We ran r²SCAN on a Ga atom (bonded to 4 O at 1.84 to 1.88 Å) in am-InGaZnO4 (pristine, quenched model 2) (remark: such values missed their lab check; a learned potential made the glass) and found that its quadrupole coupling C_Q of ⁷¹Ga is -15.2 MHz and its field-gradient asymmetry η is 0.26.